- TlTmS2 [R-3m]: PBEsol, with HSE06's band energies acoustic-phonon share of the inverse hole mobility 1/μ$_{h}$ (nearest 5%) 0.00 %, momentum scattering time of holes 16 fs, hole mobility parallel to the c axis of a uniaxial crystal 130 cm2/V·s, hole mobility μ$_{h}$ along the most favorable axis, calculated with full matrix elements 130 cm2/V·s, magnitude of the thermoelectric power α for hole doping of 10¹⁸ cm⁻³ within that model 340 uV/K, density of states effective mass m*$_{d}$ of holes from HSE06 bands 0.39 m_e
- hexagonal BN [P6$_{3}$/mmc], carriers: holes: PBEsol, with HSE06's band energies acoustic-phonon share of the inverse hole mobility 1/μ$_{h}$ (nearest 5%) 40 %, density of states effective mass m*$_{d}$ of holes from HSE06 bands 7.29 m_e
- trigonal In$_{2}$GaAlTe$_{4}$ [P3m1], carriers: holes: PBEsol, with HSE06's band energies acoustic-phonon share of the inverse hole mobility 1/μ$_{h}$ (nearest 5%) 10 %, density of states effective mass m*$_{d}$ of holes from HSE06 bands 0.47 m_e
- 6H-SiC [P63mc]: PBEsol, with HSE06's band energies acoustic-phonon share of the inverse hole mobility 1/μ$_{h}$ (nearest 5%) 30 %, momentum scattering time of holes 92 fs, hole mobility parallel to the c axis of a uniaxial crystal 110 cm2/V·s, hole mobility μ$_{h}$ along the most favorable axis, calculated with full matrix elements 140 cm2/V·s, magnitude of the thermoelectric power α for hole doping of 10¹⁸ cm⁻³ within that model 550 uV/K, density of states effective mass m*$_{d}$ of holes from HSE06 bands 2.02 m_e
- trigonal YAgS$_{2}$ [P3m1], carriers: holes: PBEsol, with HSE06's band energies acoustic-phonon share of the inverse hole mobility 1/μ$_{h}$ (nearest 5%) 15 %, density of states effective mass m*$_{d}$ of holes from HSE06 bands 4.13 m_e
- tetragonal Al$_{2}$GeTe [I$\bar{4}$2d], carriers: holes: PBEsol, with HSE06's band energies acoustic-phonon share of the inverse hole mobility 1/μ$_{h}$ (nearest 5%) 5 %, density of states effective mass m*$_{d}$ of holes from HSE06 bands 0.38 m_e
- tetragonal AgMgBeAlTe$_{4}$ [I$\bar{4}$], carriers: holes: PBEsol, with HSE06's band energies acoustic-phonon share of the inverse hole mobility 1/μ$_{h}$ (nearest 5%) 10 %, density of states effective mass m*$_{d}$ of holes from HSE06 bands 0.70 m_e
- BAs [P42/mnm], carriers: holes: PBEsol, with HSE06's band energies acoustic-phonon share of the inverse hole mobility 1/μ$_{h}$ (nearest 5%) 40 %, density of states effective mass m*$_{d}$ of holes from HSE06 bands 0.36 m_e
- tetragonal SiP [P4$_{2}$/m], carriers: holes: PBEsol, with HSE06's band energies acoustic-phonon share of the inverse hole mobility 1/μ$_{h}$ (nearest 5%) 0.00 %, density of states effective mass m*$_{d}$ of holes from HSE06 bands 0.46 m_e
- hexagonal HfI$_{2}$ [P6$_{3}$/mmc], carriers: holes: PBEsol, with HSE06's band energies acoustic-phonon share of the inverse hole mobility 1/μ$_{h}$ (nearest 5%) 45 %, density of states effective mass m*$_{d}$ of holes from HSE06 bands 0.58 m_e
- cubic CdZn$_{3}$Se$_{4}$ [P$\bar{4}$3m]: PBEsol, with HSE06's band energies acoustic-phonon share of the inverse hole mobility 1/μ$_{h}$ (nearest 5%) 5 %, momentum scattering time of holes 26 fs, hole mobility μ$_{h}$ along the most favorable axis, calculated with full matrix elements 60 cm2/V·s, magnitude of the thermoelectric power α for hole doping of 10¹⁸ cm⁻³ within that model 470 uV/K, density of states effective mass m*$_{d}$ of holes from HSE06 bands 1.12 m_e, product of the hole mobility and the 3/2 power of the relative DOS effective mass 72 cm2/V·s
- WMo2Se2S4 [Cmcm]: PBEsol, with HSE06's band energies acoustic-phonon share of the inverse hole mobility 1/μ$_{h}$ (nearest 5%) 55 %, momentum scattering time of holes 210 fs, hole mobility μ$_{h}$ along the most favorable axis, calculated with full matrix elements 660 cm2/V·s, magnitude of the thermoelectric power α for hole doping of 10¹⁸ cm⁻³ within that model 400 uV/K, density of states effective mass m*$_{d}$ of holes from HSE06 bands 0.70 m_e, product of the hole mobility and the 3/2 power of the relative DOS effective mass 310 cm2/V·s